Computed values

With r2SCAN+rVV10 with HSE06 band edges, we obtain for In vacancy in BiInTe2 (space group R3m) (remark: The perfect crystal gains by a distortion that a defect or a carrier set off in another calculation, so it is probably unstable at 0 K, and these numbers are for the undistorted form; Its formation energy is below zero at every Fermi level, so either the crystal takes up this defect in bulk, or a competing phase that would limit it isn't listed) a transition level ε(1-/0) measured from the VBM of 0.00 eV and a transition level ε(1-/0) measured down from the CBM of 0.15 eV.